compound; system; method; nuclear quadrupole coupling constant (NQCC) of gallium-69 [MHz]; local spin population from Voronoi analysis [electrons]
monoclinic gallium sesquioxide; Zn incorporated on the Ga sublattice paired with Ca incorporated on the Ga sublattice, charge -1, spin 1/2, on the Ga site with 4 O at a mean 1.84 Å and the Ga site with 6 O at a mean 2.00 Å, about C1 symmetry, nucleus: Ga with 4 O at 1.83 to 1.87 Å, 3.38 Å from the atom with the most spin; DD-PBE0 on HSE06 geometries; -18.1; -0.002
gallium mononitride; Zn incorporated on the Ga sublattice paired with Mg incorporated on the Ga sublattice, charge -1, spin 1/2, about C1 symmetry, nucleus: Ga with 4 N at 1.94 to 1.96 Å, 4.86 Å from the atom with the most spin; PBEsol on HSE06 geometries; -4.64; 0.005